triclinic CdSnAsP in P1, no. 1; DFT (PBEsol); heat of formation: -0.1 eV per atom